Simulation summary

amorphous InGaZnO4, O atom (bonded to 2 In and 1 Ga; 3.53 Å from the defect) at interstitial H (charge -1; as a hydroxyl; nearest metals Ga at 2.6 Å, Zn at 2.6 Å, Zn at 2.8 Å, In at 2.9 Å and In at 3.1 Å) by LAK on r²SCAN geometries (remark: such values missed their lab check; a learned potential made the glass; metals trap two of the electrons, and in HSE06 such forms are almost never as stable as charge +1) → electric quadrupole coupling constant C_Q of the O-17 nucleus 5.14 MHz